Simulation summary

Task: estimate the r2SCAN result for Bi1 C1 Li2 O7 P1 (space group P2_1, no. 4).
Answer: energy separation ΔE to the next valence band 0.00 eV

Task: estimate the r²SCAN+rVV10 result for Rb3OF (space group C2/c).
Answer: energy separation ΔE to the next valence band 0.00 eV

Task: estimate the r²SCAN+rVV10 result for K2 Pb1 Sn1 Te4 (space group I-42m, no. 121).
Answer: energy separation ΔE to the next valence band 0.72 eV

Task: estimate the r2SCAN result for Fr3(B12H12)Cl (space group R-3m).
Answer: energy separation ΔE to the next valence band 0.00 eV

Q: What does r²SCAN+rVV10 give for Br4 Cl3 Nb3 Se1 (space group P3m1, no. 156)?
A: The energy separation ΔE to the next valence band is 0.00 eV.

Q: What does r²SCAN+rVV10 give for Ag2 Hg1 S3 Sn1 Te1 (space group Cm, no. 8)?
A: The energy separation ΔE to the next valence band is 0.23 eV.

Task: estimate the r²SCAN+rVV10 result for C14H28N2O4 (space group P-1, no. 2).
Answer: energy separation ΔE to the next valence band 0.00 eV

Q: What does r2SCAN give for Li2SiF6 (lithium hexafluorosilicate) (space group P4_2/mnm, no. 136)?
A: The energy separation ΔE to the next valence band is 0.04 eV.

Task: estimate the r²SCAN+rVV10 result for Ag3 P1 Te4 (space group Pmn2_1, no. 31).
Answer: energy separation ΔE to the next valence band 0.14 eV

Task: estimate the r2SCAN result for NaPH2 (sodium dihydrogen phosphide) (space group C2/c, no. 15).
Answer: energy separation ΔE to the next valence band 1.18 eV

Task: estimate the r2SCAN result for Cs4Rb3AgF8 (space group C2/m).
Answer: energy separation ΔE to the next valence band 0.44 eV

Q: What does r²SCAN+rVV10 give for Cs1 Li2 Nb1 S4 (space group I-42m, no. 121)?
A: The energy separation ΔE to the next valence band is 0.00 eV.

Q: What does r2SCAN give for F5 O1 Rb3 Ti1 (space group I4mm, no. 107)?
A: The energy separation ΔE to the next valence band is 0.00 eV.

Q: What does r²SCAN+rVV10 give for Ra1 Sb2 Sr2 (space group P-3m1, no. 164)?
A: The energy separation ΔE to the next valence band is 0.10 eV.

Task: estimate the r2SCAN result for Fr1 O8 Sc1 Se2 (space group P-3, no. 147).
Answer: energy separation ΔE to the next valence band 0.00 eV

Q: What does r2SCAN give for spinel cadmium indate?
A: The energy separation ΔE to the next valence band is 0.00 eV.